Simulation summary

compound, symmetry, functional, magnetic moment [μB per atom]
Ir2Pt2B, P63/mmc, r2SCAN meta-GGA, 0.00
Ba2YBSe5, P-1, r2SCAN+rVV10, 0.00